Computed values

When beta-sodium disulphide is calculated with diffusion Monte Carlo on cohesion (with LDA's fixed nodes, against r2SCAN+rVV10), the DMC correction to the cohesive energy is -0.06 eV/atom. When Ba2CaP2 (Ibam) is calculated with diffusion Monte Carlo on cohesion (with LDA's fixed nodes, against r2SCAN+rVV10), the DMC correction to the cohesive energy is -0.35 eV/atom.